Computed values

With r2SCAN+rVV10, we obtain for the Hf adatom on single-layer 1T-SnS2 a shortest distance to an S atom at the transition state of the lowest-barrier hop of 2.36 Å, a z_TS − z_top(clean) for the lowest-barrier hop of 0.32 Å, a net atomic charge from Bader analysis at the saddle of the easiest hop of 1.97 e and a magnitude of the adatom's Hirshfeld spin moment at the transition state of the lowest-barrier hop of 0.00 Bohr magnetons.
With r2SCAN+rVV10, we obtain for a single Al adatom on monolayer WS2 under 1.5% of biaxial tension (remark: may depend on the cell and k-mesh) a shortest distance to an S atom at the transition state of the lowest-barrier hop of 2.60 Å, a z_TS − z_top(clean) for the lowest-barrier hop of 1.93 Å, a net atomic charge from Bader analysis at the saddle of the easiest hop of 0.89 e and a magnitude of the adatom's Hirshfeld spin moment at the transition state of the lowest-barrier hop of 0.08 Bohr magnetons.